First-principles data

| Compound | System | Theory | Remark | s-like net spin within the atom's PAW radius [electrons] | Spin-up minus spin-down p occupancy of the atom's PAW sphere [electrons] | d spin density integrated over the atom's PAW sphere [electrons] |
|---|---|---|---|---|---|---|
| InGaZnO4 (amorphous, quench rate = 3 K/ps) | Zn atom (neighbours O at 1.89, 1.98 and 2.00 Å; nearest metal Ga at 2.78 Å; 2.04 Å from the defect) at an O vacancy (charge +1; the missing O was bonded to 1 Ga and 2 Zn; nearest metals Ga at 1.5 Å, Zn at 2.0 Å, Zn at 2.0 Å, Ga at 2.9 Å and Ga at 3.0 Å) | HSE06 on r2SCAN geometries | a learned potential made the glass; this form is never the stable one in HSE06 | 0.020 | 0.030 | 0.014 |